First-principles data

HfF4(100), reaction HfI3* + F* → Hf vacancy + HfFI3(g) at a top Hf atom (originally bonded to 6 F), 1.52 nm² cell; ωB97M-V//r²SCAN+rVV10 (remark: not checked against measurements); etch product desorption energy 2.98 eV
fluorinated β-Ga2O3 (010) surface with an F coverage of 11.6 nm⁻², reaction GaH2* + F* → Ga vacancy + GaH2F(g) at a top Ga atom (originally bonded to 3 F and 2 O), 1.37 nm² cell; rev-vdW-DF2//r²SCAN+rVV10 (remark: not checked against measurements; a state may be metastable; the surface is metastable, as it has a lower form); etch product desorption energy 2.96 eV
(110) ZnF2 surface, reaction Zn(HCOO)* + F* → Zn vacancy + ZnF(HCOO)(g) at a top Zn atom (originally bonded to 5 F), 1.65 nm² cell; r²SCAN+rVV10 (remark: not checked against measurements); etch product desorption energy 4.47 eV
(001) CuCl2 surface, reaction Cu(CH3CN)2* + 2 Cl* → Cu vacancy + CuCl2(CH3CN)2(g) at a top Cu atom (originally bonded to 4 Cl), 1.67 nm² cell; r²SCAN+rVV10 (remark: not checked against measurements; a lower magnetic state may exist; a state may be metastable); etch product desorption energy 2.57 eV